Within LC-ωPBE-D3(BJ)/SMD//B3LYP-D4, the cleavage of the Si–N bond of the silicon nitride cluster model SiF₃-NHSiH₃ by H₃PO₄ in aqueous solution (with 4 extra explicit water molecules and 1 M etchant, via an associative route) (remark: this method missed its lab check) is found to have a ΔG of TS1 for Si-O bond formation at 25 °C with respect to the separate reactants of 22.9 kJ mol⁻¹, a ΔG(INT1, adduct) at 25 °C relative to separated reactants of -5.3 kJ mol⁻¹, a free energy of the hydrogen-transfer transition state TS2 with respect to the isolated reactants at 25 °C of 12.9 kJ mol⁻¹, a G_rel of intermediate 2 (adduct, 25 °C, reference: reactants at infinite separation) of -12.7 kJ mol⁻¹, a ΔG(TS3, Si–O formation) vs. separated reactants at 25 °C of 6.8 kJ mol⁻¹ and a Gibbs energy of the third reaction intermediate (adduct) minus the summed Gibbs energies of the individual reactants at 25 °C of -46.3 kJ mol⁻¹.
the aqueous oxidation of the Si-H bond of SiF3-H by H2O2 with HCl (3 further explicit waters, etchant at 1 mol/L, its parts already together, multistep oxidation) was studied in DLPNO-CCSD(T)/CBS//B3LYP-D4 plus ωB97M-V/SMD solvation (remark: this method missed its lab check; in ωB97M-V/SMD it lies below a neighboring minimum, so is no barrier from that side), where its ΔG‡(TS1) vs. separated reactants (Si–O formation + H transfer, 25 °C) equals 46.4 kJ mol⁻¹.
Within ωB97M-V/C-PCM//B3LYP-D4, aqueous-phase Hf–O bond scission by HF + H₃O⁺ in the HfO₂ model cluster HfF₃-OHf(OH)₃ (microsolvated by 3 additional H2O, c(preassociated etchant) = 1 mol/L, entering ligand first adds to the metal center) (remark: this method missed its lab check; includes the metal's uptake of water; the metal may hold too few waters; forms with a further bridge, which can be much lower, were left out) is found to have a ΔG of TS1 for Hf-F bond formation at 25 °C with respect to the separate reactants of -161.7 kJ mol⁻¹, a free energy at 25 °C of the intermediate with the bond unbroken and a new non-aqua ligand on the metal centre, relative to the isolated reactants of -239.7 kJ mol⁻¹, a Gibbs free energy of TS2 (Hf–O bond cleavage) relative to the separated reactants at 25 °C of -206.9 kJ mol⁻¹ and a ΔG of the product complex vs. separated reactants (25 °C) of -243.2 kJ mol⁻¹.
F⁻-induced Si–Si bond scission in the silicon model cluster SiH₂(SiH₃)–SiH₃ in water (no extra explicit waters, [etchant] = 1 mol/L, by an associative mechanism) was studied in PBE0-D3(BJ)/SMD//B3LYP-D4 (remark: this method missed its lab check; no saddle was found, so a constrained structure stands in for it; with so few waters the separated reactants lie too high, so the etchant seems too reactive), where its ΔG of TS1 for Si-F bond formation at 25 °C with respect to the separate reactants equals 7.9 kJ mol⁻¹ and its free energy of the Si–Si cleavage transition state TS2 at 25 °C relative to the reactants at infinite separation equals 37.3 kJ mol⁻¹.
Within PBE0-D3(BJ)/SMD//B3LYP-D4, acid hydrolysis of the Si–N bond in the silicon nitride cluster model Si(NHSiH₃)(NH₂)₂-NH₂ by H₃O⁺ in aqueous solution (with 3 extra explicit water molecules and 1 M etchant, via an associative route) (remark: this method missed its lab check) is found to have a ΔG of TS1 for Si-O bond formation at 25 °C with respect to the separate reactants of -8.1 kJ mol⁻¹, a ΔG(INT1, adduct) at 25 °C relative to separated reactants of -21.3 kJ mol⁻¹, a G_rel of intermediate 2 (adduct, 25 °C, reference: reactants at infinite separation) of -13.9 kJ mol⁻¹, a Gibbs energy of the third reaction intermediate (adduct) minus the summed Gibbs energies of the individual reactants at 25 °C of -7.6 kJ mol⁻¹ and a ΔG of adduct intermediate IM4 with respect to the separate reactants at 25 °C of -77.2 kJ mol⁻¹.
Within r2SCAN-D4/SMD//B3LYP-D4, hydrolytic cleavage of the germanium–silicon bond of the SiGe model compound GeH₂(SiH₃)-SiH₃ by H2O in an aqueous medium (in neat water with 4 additional explicit waters, direct route without adduct formation) (remark: this method missed its lab check; a structure keeps a stray imaginary mode) is found to have a Gibbs energy of the first transition state relative to the separated reactants (2 Ge-O bonds form and Ge-Si breaks, 25 °C) of 199.5 kJ/mol.
Within LC-ωPBE-D3(BJ)/SMD//B3LYP-D4, hydrolytic cleavage of the germanium–silicon bond of the SiGe model compound Ge(SiH₃)(OH)F-SiH₃ by H2O in an aqueous medium (3 additional explicit water molecules, pure water, associative mechanism) (remark: this method missed its lab check; in ωB97M-V/SMD it lies below a neighboring minimum, so is no barrier from that side) is found to have a free energy of activation from the separated reactants to the first transition state at 25 °C (Ge–O bond formation with 2 hydrogen transfers) of 57.5 kJ mol⁻¹ and a free energy of the third transition state (2 hydrogen transfers) relative to the isolated reactants at 25 °C of 156.0 kJ mol⁻¹.
NH₃-assisted hydrolysis of the Ge–Si bond in the SiGe cluster model GeH₃-SiH₃ in aqueous solution (explicit solvation by 3 extra waters, 1 molar etchant, direct channel, not via an adduct) was studied in LC-ωPBE-D3(BJ)/SMD//B3LYP-D4 (remark: this method missed its lab check; no saddle was found, so a constrained structure stands in for it), where its first-step Gibbs energy barrier relative to the infinitely separated reactants (Ge–O bond making, Ge–Si bond breaking and H transfer, 25 °C) equals 161.4 kJ mol⁻¹.